{"compound": "NiCu2Sn2", "space_group": "P-6m2", "system": "+3.6% shear strain between [1-100] and [0001]", "method": "DFT-HSE06", "remark": "without LO-TO splitting", "ω_max(Γ) [cm⁻¹]": 238}
{"compound": "BaAlF6", "space_group": "Fm-3m", "method": "mBEEF", "N(E) within ~0.2 eV of EF [states/eV per atom]": 1.870}
{"compound": "Sr2LuFeO6", "space_group": "Fm-3m", "method": "vdW-DF2", "remark": "not the ground state", "ΔEf [eV/atom]": -2.84}
{"compound": "VSn2Se4Te2", "space_group": "C2/m", "system": "with the lattice vectors of VPt2Se4Te2", "method": "DFT-HSE06", "N(E) within ~0.2 eV of EF [states/eV per atom]": 0.287, "spin polarisation in the vicinity of the Fermi level [%]": 6.33, "highest spin magnetic moment among all atomic sites [μB]": 1.874}
{"compound": "CsRbAuCl", "space_group": "R3m", "method": "r2SCAN+D4", "mean atomic volume [Å3/atom]": 41.5}
{"compound": "CsRbSn2O3", "space_group": "R-3m", "system": "at 3 GPa", "method": "r2SCAN-L", "mean atomic volume [Å3/atom]": 22.7}
{"compound": "Mn3Pt2", "space_group": "P4/mmm", "system": "uniaxially strained by +2% along [100], zero transverse strain", "method": "DFT-PBEsol", "remark": "not the ground state; doubtful", "N(E) within ~0.2 eV of EF [states/eV per atom]": 0.764, "spin polarisation in the vicinity of the Fermi level [%]": 11.75, "highest spin magnetic moment among all atomic sites [μB]": 3.777, "total energy per atom referenced to zero strain [meV/atom]": 4.262, "uniaxial normal stress (compression negative) [GPa]": 4.822}
{"compound": "WAlO4", "space_group": "C2/m", "system": "+3% shear strain between [100] and [010]", "method": "DFT-PBEsol", "remark": "without LO-TO splitting", "ω_max(Γ) [cm⁻¹]": 874}